Compound & Symmetry & Case & Functional & Remark & Result \\
\hline
the aqueous cleavage of the Al-As bond of AlCl2(H2O)-AsH2 (a cluster model of AlAs) by acid hydrolysis with H3O⁺ & - & 3 further explicit waters, etchant at 1 mol/L, hydrolysis & ωB97M-V/C-PCM//B3LYP-D4 & this method missed its lab check; includes the metal's uptake of water; the metal may hold too few waters & ΔG_PC relative to isolated reactants (T = 25 °C) -97.9 kJ/mol \\
Si dangling bond back-bonded to two O and one Ge near the SiO2/Ge(001) interface & - & 1.1 Å into the amorphous SiO2 from interface 2, total charge 0, reaction: Si• + H2 → Si-H + H & r²SCAN & one path at one site in one model; the bonds that change differ from those named; an end point may not be fully relaxed; the same calculation in HSE06 missed its lab check & reaction energy from isolated reactants to isolated products 0.90 eV \\
the reaction SiCl4* → SiCl3* + Cl* on Ru/Si-terminated CsCl-type RuSi(110) precovered with 6.2 CO per nm² & - & 0.97 nm² cell & r2SCAN+rVV10//rev-vdW-DF2 & the same calculation in rev-vdW-DF2 missed its lab check on clean surfaces' barriers; DFT didn't follow the whole path & forward barrier E_a,fwd, referenced to the adsorbed reactant 1.25 eV; saddle-point energy with respect to the gaseous reactant 0.63 eV \\
monoclinic O2Zr & P21/c & Ti–Hf complex (Ti_Zr–Hf_Zr), charge -1, spin 1/2, about C1 symmetry, nucleus: O with 1 Ti at 2.03 Å and 2 Zr at 2.04 to 2.11 Å, 2.03 Å from the atom with the most spin & r2SCAN on HSE06 geometries & - & ¹⁷O quadrupole coupling constant -1.08 MHz; ∫(ρ↑ − ρ↓) dV over the atom's Voronoi cell 0.012 electrons \\
zinc blende Si0.5Ge0.5 & F-43m & Re-on-Si substitution (Re_Si), an ordered alloy, charge +1, spin 1, about Td symmetry, nucleus: Re with 4 Ge at 2.46 Å, part of the defect and with the most spin & PBEsol on HSE06 geometries & another electronic state than HSE06's; not a gapped ground state in this method & ∫(ρ↑ − ρ↓) dV over the atom's Voronoi cell 0.804 electrons \\
Ga-Zn-O in the amorphous phase (Ga:Zn at. ratio 5:1) & - & O atom (bonded to 3 Ga; 3.94 Å from the defect) at an O vacancy (charge +2; the missing O was bonded to 3 Ga; nearest metals Ga at 2.0 Å, Ga at 2.1 Å, Ga at 2.7 Å, Ga at 2.7 Å and Zn at 3.2 Å) & r²SCAN & such values missed their lab check; a learned potential made the glass & ¹⁷O C_Q 5.65 MHz; η_Q 0.42 \\
amorphous In-Ga-Zn-O (In:Ga:Zn = 5:1:3) & - & Zn atom (bonded to 4 O; 2.74 Å from the defect) at interstitial H (charge -1; as a hydroxyl; nearest metals Zn at 2.3 Å, Zn at 2.4 Å, In at 2.5 Å, Zn at 2.7 Å and Ga at 2.8 Å) & HSE06 on r2SCAN geometries & such values missed their lab check; a learned potential made the glass; the structure isn't a minimum in HSE06; it may ionize in a larger cell; metals trap two of the electrons, and in HSE06 such forms are almost never as stable as charge +1; includes a lasting rearrangement of the glass & C_Q(⁶⁷Zn) -22.9 MHz \\
RhH(CO)4···Br pre-reaction complex for gas-phase abstraction leading to Rh(CO)4 + HBr & - & doublet state & r2SCAN-D4//ωB97X-D3(BJ) & not checked against measurements & enthalpy relative to the separated reactants at 298 K -73.4 kJ/mol \\
pseudomorphic Si0.5Ge0.5 layer on the Si(001) substrate & - & Ge atom (bonded to 3 Si at 2.40 to 2.69 Å and 1 Ge at 2.45 Å; 3.5 Å from the defect's centre; 4.7 Å into the Si0.5Ge0.5 from the interface) at a Ge vacancy (charge -2; 2.1 Å into the Si0.5Ge0.5 from the interface) in a stack & PBEsol ΔSCF on HSE06 geometries & atoms' shifts narrowly missed their lab check; one small model of the interface & Ge 2p binding energy shift with respect to the same atom without the defect -0.74 eV; Ge 2p core-level shift in the initial-state approximation, with respect to the same atom in the absence of the defect -0.65 eV; core-hole screening contribution to the Ge 2p shift with respect to the same atom in the absence of the defect -0.09 eV \\
In-Zn-O in the amorphous phase (In:Zn at. ratio 1:5) & - & O atom (neighbours Zn at 1.94 Å (which has 4 O), Zn at 1.99 Å (4 O), Zn at 2.10 Å (5 O), In at 2.15 Å (6 O); 3.1 Å from the defect) at an O vacancy (charge +2; the missing O was bonded to 4 Zn; nearest metals Zn at 2.2 Å, Zn at 2.2 Å, Zn at 2.3 Å, Zn at 2.6 Å and In at 2.9 Å) & LAK with a full core hole on r2SCAN geometries & such values missed their lab check; a learned potential made the glass & O K-edge absorption onset shift relative to the same atom without the defect -0.27 eV; shift of the intensity-weighted mean energy of the O K-edge absorption vs. the same atom with the defect absent -0.01 eV \\
bulk rock salt (Fm-3m) ZnO & - & - & one-shot HSE06 on r2SCAN+rVV10 orbitals and geometries & not checked against measurements & ΔE vs. bulk WZ (P63mc) 256.7 meV per cation \\
SnF4(001) surface & - & ligand transfer F* + BCl3 → Cl* + BFCl2, which hands Cl to a top Sn atom (originally bonded to 6 F; already with 1 Cl in place of as many F), simulation cell with a 1.65 nm² cross-section parallel to the surface & transition-state theory on RPBE//r2SCAN+rVV10 & r2SCAN+rVV10 missed its lab check on barriers & log10 of the reaction rate per free site (s⁻¹) from the gas at 1 Torr and 150 °C -15.0; log10 of the reaction rate per free site (s⁻¹) from the gas at 1 Torr and 250 °C -12.0; log10 of the reaction rate per free site (s⁻¹) from the gas at 1 Torr and 350 °C -10.0 \\
Ag3Sn & Pmmn & Strukturbericht D0_a, b < c < a setting, stretched along [100] under uniaxial stress & r²SCAN & - & energy relative to the unstrained structure at 1% tensile strain 0.4 meV per atom; energy relative to the unstrained structure at 2.5% tensile strain 2.3 meV per atom; energy relative to the unstrained structure at 5% tensile strain 7.9 meV per atom; energy relative to the unstrained structure at 7.5% tensile strain 14.6 meV per atom; energy relative to the unstrained structure at 8.8% tensile strain 18.2 meV per atom; energy relative to the unstrained structure at 9.3% tensile strain 19.8 meV per atom \\
amorphous In-Ga-Zn-O (In:Ga:Zn = 2:1:1) & - & In atom (bonded to 5 O; to 4 O without the defect; 3.99 Å from the defect) at an O vacancy with one H 2.6 Å away (charge -1; as H on metal; the missing O was bonded to 2 In and 2 Zn; the metals nearest to the vacant site are Zn at 1.6 Å, In at 1.9 Å, In at 2.1 Å, Zn at 2.5 Å and Zn at 3.5 Å) & HSE06 on r2SCAN geometries & such values missed their lab check, which had only other elements; a learned potential made the glass; metals trap two of the electrons, and in HSE06 such forms are almost never as stable as charge +1 & C_Q (e²qQ/h) of ¹¹⁵In 254 MHz \\
Ga-Zn-O in the amorphous phase (Ga:Zn at. ratio 1:1) & - & O atom (bonded to 1 Ga and 2 Zn; 3.79 Å from the defect) at interstitial H (charge -1; as a hydroxyl; nearest metals Zn at 2.4 Å, Zn at 2.4 Å, Zn at 2.5 Å, Zn at 2.6 Å and Ga at 2.7 Å) & r²SCAN & such values missed their lab check; a learned potential made the glass; metals trap two of the electrons; includes a lasting rearrangement of the glass & ¹⁷O C_Q 5.35 MHz; η_Q 0.77 \\
4H-SiC & P63mc & Sc on Si's site next to vanadium (V, which isn't a vacancy) on Si's site, on the quasi-cubic site of Si and the quasi-cubic site of Si, net spin 0 μB at charge 0 and 1 μB at charge -1, in a metastable form at charge 0 & HSE06 + one-dimensional multiphonon theory & other routes probably dominate; such values missed their lab check badly, and real capture can be far faster & direct MPE hole capture cross section at 150 K (initial charge -1) 1.4e-20 cm²; direct MPE hole capture cross section at 450 K (initial charge -1) 1.4e-20 cm²; hole trapping coefficient at 300 K via direct multiphonon emission, trap charge state -1 prior to capture 9.3e-14 cm³/s; E_a of the hole-capture cross-section σ_p(T) around 300 K (initial charge state q = -1) 0.00 eV \\
wurtzite AlN & - & Zr–B complex (Zr_Al–B_Al), most favourable atomic arrangement for each defect charge & HSE06 & not checked against measurements & minimum principal component of the elastic dipole tensor for q = 0 (positive = expansive) -6.8 eV; P_2 (q = 0), elastic dipole tensor eigenvalue with P_1 ≤ P_2 ≤ P_3 (positive for expansion) -0.8 eV; elastic dipole tensor, max. principal value (q = 0, > 0 for expansion) 3.9 eV \\
wurtzite GaN & P63mc & B–Al complex (B_Ga–Al_Ga), charge +1, spin 1/2, about Cs symmetry, nucleus: N with 1 Al at 1.89 Å and 3 Ga at 1.95 to 1.96 Å, 2.89 Å from the atom with the most spin & r2SCAN on HSE06 geometries & in a test radical the isotropic part was over 25% off the all-electron value & isotropic ¹⁴N hfcc 5.18 MHz; dipolar hyperfine coupling T of ¹⁴N (A∥ = A_iso + 2T) 2.70 MHz \\
SiF4 on the clean bixbyite Y2O3(111) surface & - & molecularly adsorbed at 0.52 per nm² & RPBE-D3//r2SCAN+rVV10 & not checked against measurements; at best metastable, as a reacted form is lower in r2SCAN+rVV10 & E_ads (negative for stable adsorption) -1.67 eV \\
Ru(chd)(CO)3 adsorbed on Al-terminated RuAl(100) precovered with 6.2 CH3 per nm² & - & 1.61 nm² cell, chd: 1,3-cyclohexadiene & rev-vdW-DF2 & this method missed its lab check on clean surfaces & adsorption energy (negative values indicate binding) -0.68 eV; adsorption energy relative to that on the clean surface (positive = destabilized) 0.56 eV \\
P21/c monoclinic ZrO2 in which N occupies 1.56% and H occupies 1.56% of the anion sites & - & unstrained Zr32O62NH supercell & r²SCAN & not checked against measurements & calculated E_gap (counting any defect levels) 4.0 eV \\
c-In2O3 & - & vacancy–Mg complex (V_In–Mg_In), 6-fold O-coordinated In site (mean distance 2.18 Å) and 6-fold O-coordinated In site (mean distance 2.19 Å), total magnetic moment 0 μB for q = -2 and 1 μB for q = -3, metastable configuration for q = -2 & HSE06 & one charge is never the lowest (negative U); a lower electronic state was found; the pair isn't bound at some charges; one vibration describes it poorly; from an extrapolated curve; such values missed their lab check & S_HR in charge state -3, from the geometry of charge state -2 120 \\
zinc blende SeZn & - & Cd-on-Zn substitution (Cd_Zn), atoms exchanged with reservoirs of the pure elements & rev-vdW-DF2 with HSE06 band edges & not checked against measurements & formation energy ΔE_f with the Fermi level at the center of the bandgap 0.41 eV; favored charge state for the Fermi level at the gap center 0.00 e \\
reaction SiH3CH3* → CH3* + SiH3* on Si-terminated PtSi(011) (axes b < a < c) precovered with 15.8 Si per nm² & - & 1.58 nm² of surface per periodic cell & harmonic transition-state theory on rev-vdW-DF2 & this method missed its lab check on clean surfaces' barriers; the search may have missed a lower arrangement of the layer & lg(k_fwd/s⁻¹) at 200 °C -7.1; lg(k_fwd/s⁻¹) at 300 °C -3.8; lg(k_fwd/s⁻¹) at 400 °C -1.5; log10 of the reaction probability per incident gas molecule at 300 °C -15.9 \\
gaseous P(NMe2) & - & name: (dimethylamido)phosphorus & G0W0@ωB97X-D3(BJ)//ωB97X-D3(BJ) & - & electron binding energy of occupied level 1, numbered downward from the highest with degenerate levels taken together 7.3 eV; electron binding energy of occupied level 2, numbered downward from the highest with degenerate levels taken together 10.5 eV; electron binding energy of occupied level 3, numbered downward from the highest with degenerate levels taken together 12.3 eV; electron binding energy of occupied level 4, numbered downward from the highest with degenerate levels taken together 13.8 eV; electron binding energy of occupied level 5, numbered downward from the highest with degenerate levels taken together 14.5 eV; electron binding energy of occupied level 6, numbered downward from the highest with degenerate levels taken together 15.1 eV \\
one Se atom on a suspended h-BN monolayer with a V_B whose 3 rim atoms are O-substituted & - & at the transition state for permeation & r2SCAN+rVV10 & bonds of the sheet break open & highest harmonic normal-mode frequency of the guest with all host atoms fixed 313 cm^-1; 2nd highest harmonic vibrational frequency of the guest (sheet fixed) 278 cm^-1; fixed-sheet ν̃_harm of the 3rd highest guest mode 101 cm^-1 \\
amorphous In-Ga-Zn-O (In:Ga:Zn = 10:1:1) & - & O atom (bonded to 2 In and 1 Ga at 1.84 to 2.24 Å), defect-free, melt-quenched sample 7 & r2SCAN with semicore states & such values missed their lab check; a learned potential made the glass & ¹⁷O C_Q 5.02 MHz \\
H diffusing outward at the Mo(111) surface & - & 5 H per cell (9.7 nm⁻²), the most weakly bound one diffusing out from its most stable site within 2.15 Å depth to the most stable surface site while the others stay on the surface, no tunneling & RPBE + harmonic transition-state theory on rescaled rev-vdW-DF2 geometries and vibrations & not checked against measurements & common logarithm of the first-order rate constant (s⁻¹) at 200 °C 10.7; common logarithm of the first-order rate constant (s⁻¹) at 300 °C 11.1; common logarithm of the first-order rate constant (s⁻¹) at 400 °C 11.5 \\
Ta & P42/mnm & C_i migration, at the highest-energy saddle point for 3D diffusion, C coordinated by 5 Ta & r²SCAN & - & QTAIM atomic charge q(C) -1.77 e; volume of the C atom's Bader basin 11.4 Å³ \\
InCl2(H2O)–OIn(OH)2(H2O) + H2O (aqueous In–O cleavage, In2O3 cluster model) & - & extra explicit H2O: 3, medium: pure water, reaction: hydrolysis & ωB97M-V/C-PCM//B3LYP-D4 & this method missed its lab check; the metal has fewer neighbors than in many solids, so may react far more easily than its film; the metal may hold too few waters; ωB97M-V's barriers on metals are below measured ones; forms with a further bridge, which can be much lower, were left out & Gibbs energy of activation at 25 °C taken as the largest increase from the reactants or any preceding minimum 36.8 kJ/mol; log10(k_Eyring/s⁻¹) per bond at 25 °C in pure water 6.3 \\
CO adsorbed on GaAs(110) with one OH on each top Ga and one H on each top As & - & coverage 0.74 per nm², reacted: CHO2 (with OH from the surface, on Ga) & rev-vdW-DF2//r2SCAN+rVV10 & not checked against measurements; the surface is metastable, as it has a lower form; other products may be lower & reactive chemisorption energy, gas-phase reference (negative = exothermic) -1.08 eV \\
Si52N56H16 supercell representing Si-rich amorphous SiN:H with 13 at% H & - & reaction Si-Si + HCl → Si-Cl + H-Si of one molecule with one Si-Si bond, at one 2.43 Å bond picked for a low transition state, with the attacked Si bonded to 1 H, 2 N and 1 Si, and the leaving Si to 3 N and 1 Si at angles of 91°, 98° and 145° to the bond, before the molecule comes & r2SCAN+rVV10 & the glass is a bond-switching model & Bader charge on the attacked Si atom 2.26 e; net Bader charge on the departing Si 2.22 e \\